Calculated properties

Calculations on one impact of a neutral 25 eV Ar atom on CH3-terminated Si(111) (incident along the normal, aimed at a point 0.1 Å from the highest Si atom, on a line that passes 0.96 Å from H 2.3 Å above the top and 0.99 Å from H 2.3 Å above the top, slab at 0 K) with r2SCAN molecular dynamics (remark: one trajectory, not a mean) yield a largest kinetic energy acquired by a recoiling H atom of the target of 1.54 eV.